When La$_{2}$MgPt$_{3}$Zn$_{4}$ in P-4m2 is calculated with r²SCAN, the plasma energy ħω_p is 4.09 eV, the RMS Fermi velocity is 4.96 ×10⁵ m/s, the ρ$_{0λ}$ product is 15.3 ×10⁻¹⁶ Ω m², the ω$_{p}$,min is 2.79 eV, the ω$_{p}$,max is 4.61 eV and the resistivity × MFP along the best axis is 12.3 ×10⁻¹⁶ Ω m².
When PdAuSn$_{4}$ in P2$_{1}$/c is calculated with r²SCAN, the electric field gradient (EFG) V$_{zz}$ at palladium nuclei is 4.37 ×10²¹ V/m², the EFG asymmetry parameter η at the Pd site is 0.64, the modulus of the palladium nuclear quadrupole coupling e²Qq/h is 69.8 MHz and the maximum palladium nuclear quadrupole resonance (NQR) frequency is 19.6 MHz.
When TaV$_{3}$Te$_{8}$ in P-6m2 is calculated with r2SCAN+rVV10, the Fermi-level DOS projected onto Ta 5d orbitals (per eV per Ta atom) is 0.93, the Fermi-level DOS projected onto V 3d orbitals (per eV per V atom) is 0.45, the Fermi-level DOS projected onto Te 5s orbitals (per eV per Te atom) is 0.005 and the Fermi-level DOS projected onto Te 5p orbitals (per eV per Te atom) is 0.14.
We ran r²SCAN on YMg$_{5}$ in P4/mmm and found that its logarithmic derivative of the magnetic moment with respect to volume is 1.66 and its bulk modulus under hydrostatic loading is 40.6 GPa.